Simulation summary

With r²SCAN, we obtain for an unsupported (100) film with a thickness of 1.9 nm, made of RuSi (space group Pm-3m) (13 atomic planes thick, silicon outermost on each side) (remark: this method missed its lab check on elements' work functions) a work function of 5.55 eV. Calculations on an unsupported (111) film with a thickness of 1.11 nm, made of Ir (space group Fm-3m) (slab of 5 atomic layers, ordered O adlayer (7.8 atoms/nm²) on the top surface) with r²SCAN (remark: this method missed its lab check on elements' work functions) yield a work function (mean of the top and bottom faces) of 5.81 eV. Calculations on atomic P adlayer on Al-terminated RuAl(100) (supercell area of 1.07 nm²) with rev-vdW-DF2 yield a work function (16.7 per nm²) of 4.93 eV, a mean Bader charge per adsorbate (16.7 per nm²) of -0.43 e, a work function (22.3 per nm²) of 4.02 eV and a mean Bader charge per adsorbate (22.3 per nm²) of -0.36 e. With RPBE on rescaled r2SCAN geometries, we obtain for a free-standing 0.24 nm thick (111) film of Au (space group Fm-3m) (1 atomic layer) (remark: this method missed its lab check on elements' work functions) a work function of 5.52 eV. Calculations on atomic O adlayer on Al-terminated Al<sub>3</sub>Ta(110) (supercell area of 1.4 nm²) with rev-vdW-DF2 (remark: lies above a mixture of thinner and denser layers in rev-vdW-DF2) yield a work function (4.3 per nm²) of 4.25 eV, a mean Bader charge per adsorbate (4.3 per nm²) of -1.67 e, a work function (8.6 per nm²) of 5.10 eV, a work function (10.8 per nm²) of 5.31 eV and a mean Bader charge per adsorbate (10.8 per nm²) of -1.64 e. With rev-vdW-DF2, we obtain for an adlayer of (CH3)3CN on Mo/N-terminated β-Mo2N(001) (1.08 nm² cell) a work function (3.7 per nm²) of 2.97 eV and a mean Bader charge per adsorbate (3.7 per nm²) of -0.83 e. With r2SCAN+rVV10, we obtain for pseudomorphic Fe on Ir(110) (1 monolayer) a work function of 4.04 eV, a shortest distance from the first layer to substrate Ir of 2.50 Å, a Bader charge per atom of the first layer of 0.62 e, a magnitude of the top layer's Hirshfeld spin moment per atom of 3.43 μB and a top layer's d-band centre relative to the Fermi level of -1.85 eV. Calculations on initially bare Cu(111), after adsorbing 1.5 Cl per nm² (0.66 nm² cell) with rev-vdW-DF2//r2SCAN+rVV10 (remark: r2SCAN+rVV10 missed its lab check on level shifts) yield a work function of 5.14 eV and a change in work function from the unmodified surface of 0.08 eV. With r2SCAN+rVV10, we obtain for bare Ni(111) following sulfur adsorption, 9.6 × 10¹⁴ cm⁻² S added (0.62 nm² supercell) (remark: a rebuilt layer, which a real surface needn't reach; its electronic state is in doubt; this method missed its lab check on level shifts) a work function of 5.02 eV and a change in work function from the unmodified surface of 0.08 eV. With rev-vdW-DF2, we obtain for an adlayer of CH3 on Ru(0001) (1.02 nm² cell) a work function (5.9 per nm²) of 3.84 eV, a mean Bader charge per adsorbate (5.9 per nm²) of -0.32 e, a work function (6.9 per nm²) of 4.08 eV, a mean Bader charge per adsorbate (6.9 per nm²) of -0.31 e, a work function (7.9 per nm²) of 4.34 eV and a mean Bader charge per adsorbate (7.9 per nm²) of -0.29 e. With PBEsol on rescaled r2SCAN geometries, we obtain for an unsupported (111) film with a thickness of 0.61 nm, made of CoSi<sub>2</sub> (space group Fm-3m) (6 atomic planes, both surfaces ending in Si 0.77 Å above the adjacent Co plane as cut, ordered Cl overlayer adsorbed on the upper surface at a coverage of 8.2 atoms nm⁻²) (remark: this method missed its lab check on elements' work functions) a work function (mean of the top and bottom faces) of 4.89 eV. Calculations on the N(CH<sub>3</sub>)<sub>2</sub> adlayer on the Si-terminated C54 TiSi<sub>2</sub>(111) surface (supercell area of 1.36 nm²) with rev-vdW-DF2 (remark: the surface itself rearranges; may be far too high, as forms that rebuild the surface were set aside) yield a work function (6.6 per nm²) of 3.28 eV, a mean Bader charge per adsorbate (6.6 per nm²) of -0.77 e, a work function (7.3 per nm²) of 3.17 eV, a mean Bader charge per adsorbate (7.3 per nm²) of -0.78 e, a work function (8.1 per nm²) of 3.04 eV and a mean Bader charge per adsorbate (8.1 per nm²) of -0.79 e. Calculations on an unsupported (010) film with a thickness of 0.5 nm, made of NiSi (space group Pnma) (3-atomic-layer-thick film) with r²SCAN (remark: this method missed its lab check on elements' work functions) yield a work function of 4.69 eV. With rev-vdW-DF2, we obtain for CH<sub>3</sub>O-covered Al-terminated θ-CuAl<sub>2</sub>(001) (supercell area of 1.46 nm²) (remark: the surface itself rearranges; at best metastable in rev-vdW-DF2) a work function (8.9 per nm²) of 1.83 eV. Calculations on pseudomorphic V on Al(100) (1 monolayer) with r2SCAN+rVV10 yield a work function of 4.15 eV, a shortest distance from the first layer to substrate Al of 2.69 Å, a magnitude of the top layer's Hirshfeld spin moment per atom of 2.00 μB and a top layer's d-band centre relative to the Fermi level of 0.58 eV. With r2SCAN+rVV10, we obtain for Ir on Ti(0001) in pseudomorphic registry (overlayer coverage Θ = 1 monolayer) (remark: the slab's magnetism may be an artefact) a work function of 4.64 eV, a shortest distance from the first layer to substrate Ti of 2.55 Å, a magnitude of the top layer's Hirshfeld spin moment per atom of 0.00 μB and a top layer's d-band centre relative to the Fermi level of -1.89 eV. With r2SCAN+rVV10, we obtain for pseudomorphic Re on Pt(111) (3 monolayers) (remark: the slab's magnetism may be an artefact) a work function of 5.12 eV, a shortest distance from the first layer to substrate Pt of 2.68 Å, a Bader charge per atom of the first layer of 0.26 e, a magnitude of the top layer's Hirshfeld spin moment per atom of 0.00 μB and a top layer's d-band centre relative to the Fermi level of -0.56 eV. Calculations on an adlayer of OH on Al-terminated γ-TiAl(110) (supercell area of 1.37 nm²) with rev-vdW-DF2 (remark: the surface itself rearranges; lies above a mixture of thinner and denser layers in rev-vdW-DF2) yield a work function (4.4 per nm²) of 3.23 eV, a mean Bader charge per adsorbate (4.4 per nm²) of -0.93 e, a work function (6.6 per nm²) of 3.10 eV and a mean Bader charge per adsorbate (6.6 per nm²) of -0.89 e. Calculations on an unsupported nanowire of diameter 0.83 nm with its axis along [100], made of TiN (space group Fm-3m) (24 atoms per unit cell, composition Ti<sub>12</sub>N<sub>12</sub>) with PBEsol on rescaled r2SCAN geometries (remark: this method missed its lab check on elements' work functions) yield a work function of 2.80 eV. Calculations on an adlayer of Cp on Mo/Si-terminated tetragonal MoSi2(110) (1.25 nm² cell) with rev-vdW-DF2 yield a work function (0.8 per nm²) of 3.95 eV, a mean Bader charge per adsorbate (0.8 per nm²) of -0.32 e, a work function (1.6 per nm²) of 3.77 eV, a mean Bader charge per adsorbate (1.6 per nm²) of -0.76 e, a work function (2.4 per nm²) of 3.75 eV and a mean Bader charge per adsorbate (2.4 per nm²) of -0.78 e. Calculations on a free-standing 0.45 nm thick (110) film of WSi2 (space group I4/mmm) (2 atomic layers) with RPBE on rescaled r2SCAN geometries (remark: this method missed its lab check on elements' work functions) yield a work function of 4.28 eV. Calculations on Al adatom on a free-standing 1H-NbS<sub>2</sub> monolayer containing a single top-layer S vacancy (as adsorbed, incident from above, supercell with 47 atoms in the sheet) with rev-vdW-DF2 yield a work function (on the atom's side) of 5.74 eV. With RPBE//r2SCAN+rVV10, we obtain for a bare NiAl(110) surface (0.92 nm² supercell) a work function of 4.62 eV. Calculations on bare Mo(110) following nitrogen adsorption, 4.8 × 10¹⁴ cm⁻² N added (0.84 nm² supercell) with RPBE//r2SCAN+rVV10 (remark: r2SCAN+rVV10 missed its lab check on level shifts) yield a work function of 4.66 eV and a change in work function from the unmodified surface of 0.27 eV.